Compound & System & Theory & Remark & N↑ − N↓ summed over all Si atoms [electrons] & N↑ − N↓ summed over all Sn atoms [electrons] \\
\hline
silicon-I & tin-vacancy complex (Sn_Si–V_Si), charge 0, spin 1, about D3d symmetry & hybrid DFT (HSE06) & the ground state is unsure & 2.03 & -0.03 \\